Simulation summary

Formula & System & Functional & Remark & Quadrupole coupling C_Q of ⁷¹Ga [MHz] \\
\hline
InGaZnO$_4$ in a low-density amorphous state at 4.75 g/cm³ & Ga atom (bonded to 4 O; to 5 O without the defect; 2.20 Å from the defect) at an O vacancy holding one H (charge +1; as H on metal; the missing O was bonded to 1 In, 2 Ga and 1 Zn; nearest metals Ga at 1.9 Å, Ga at 2.2 Å, In at 2.3 Å, Zn at 2.5 Å and Ga at 3.0 Å) & LAK on r2SCAN geometries & such values missed their lab check; a learned potential made the glass & -27.0 \\